DFT results

ScNiCu (space group Cmcm)
functional: r2SCAN
lightness (L*): 79
color coordinate a*: 2
yellowness (b*): 0.00
chroma C*: 2

RhSn2 (space group I4/mcm)
functional: r2SCAN
lightness (L*): 79
color coordinate a*: -1
yellowness (b*): 8
chroma C*: 8

Pd5Pt4Ag (space group P4/mmm)
functional: r2SCAN
lightness (L*): 88
color coordinate a*: 1
yellowness (b*): 4
chroma C*: 5

La2Cu7Ga3 (space group P2/m)
functional: r2SCAN
lightness (L*): 79
color coordinate a*: 2
yellowness (b*): 4
chroma C*: 4

YPd14Bi (space group P4/mmm)
functional: r2SCAN
lightness (L*): 81
color coordinate a*: 0.00
yellowness (b*): 5
chroma C*: 5

CaZnSn (space group P6_3/mmc)
functional: r2SCAN
lightness (L*): 82
color coordinate a*: -1
yellowness (b*): 11
chroma C*: 11

Sr2Ag7Al12 (space group P-6)
functional: r2SCAN
lightness (L*): 85
color coordinate a*: -1
yellowness (b*): -2
chroma C*: 2

LaIrPdGa2 (space group P4/nmm)
functional: r2SCAN
lightness (L*): 76
color coordinate a*: 3
yellowness (b*): 1
chroma C*: 3